{"compound": "pristine bixbyite-type In2O3(111) after adsorption of 13.5 H/nm²", "system": "1.78 nm² cell", "method": "r2SCAN+rVV10", "remark": "a rebuilt layer, which a real surface needn't reach; electrons probably enter the slab's conduction band, so it's sensitive to the cell and method; from a provisional projection", "mean ICOHP of the intact back bonds to In before the modification (surface O bonded to 1 H of the added atoms) [eV]": -3.74, "mean ICOHP of the intact back bonds to In after the modification (surface O bonded to 1 H of the added atoms) [eV]": -2.93}
{"compound": "H adsorbed on clean InP(110), coverage 1.4 nm⁻²", "system": "1.47 nm² cell", "method": "r2SCAN+rVV10", "remark": "from a provisional projection", "mean ICOHP of the intact back bonds to In before the modification (surface P bonded to 1 H of the added atoms) [eV]": -4.80, "mean ICOHP of the intact back bonds to In after the modification (surface P bonded to 1 H of the added atoms) [eV]": -3.84}